With HSE, we obtain for the (100) surface plane of BaMgBiF (P4/nmm, No. 129) (11.6 Å slab) an electron affinity of 2.38 eV. With GGA-PBEsol, we obtain for the (112̄0) surface plane of KNCO (R3m, No. 160) (8.3 Å slab) an electron affinity of 1.36 eV. With GGA-PBEsol, we obtain for a neutral Te vacancy (site 2 of 6) in a sheet of InGa2Te3 (36-atom cell) (remark: doubtful) an electron affinity of 3.86 eV. With HSE, we obtain for a (100) surface slab of Na₃H₂I (thickness: approx. 9 Å, indexing: ordered cell, substitution: K for outermost Na) an electron affinity of 0.69 eV.